First-principles data

| Crystal | Space group | Case | Method | Calculated energy band gap [eV] |
|---|---|---|---|---|
| Bi₅Sb₃Se₁₂ | No. 6 | [100], [010] shear strain component = +5.4% | HSE06@PBE | 1.40 |